First-principles data

As measured, unstrained CdSe (P63mc) has a hole mass of 0.6 m_e (density-of-states). With PBEsol, we obtain for cubic cadmium(II) selenide (space group F-43m) (+1.6% equibiaxial strain in (110)) a reciprocal of the direction-averaged inverse hole effective mass of 0.122 m0, a strain-induced change in total energy of 3.300 meV/atom and a direction-averaged in-plane stress σ_ip (positive for tension) of 1.261 GPa.
Calculations on Rb4Te3Se (space group Pm) (-1.5% biaxial strain in the (001) plane) with PBEsol yield a reciprocal of the direction-averaged inverse hole effective mass of 0.561 m0, a strain-induced change in total energy of 1.630 meV/atom and a direction-averaged in-plane stress σ_ip (positive for tension) of -0.479 GPa.
Calculations on C5H6N2O5 (space group P-1) (under 1 GPa) with LDA yield a reciprocal of the direction-averaged inverse hole effective mass of 2.029 m0.
With r2SCAN+D3(BJ), we obtain for LiTlO (space group P63mc) a reciprocal of the direction-averaged inverse hole effective mass of 1.011 m0 and a relative energy vs. the Pmmn polymorph of 99.24 meV/atom.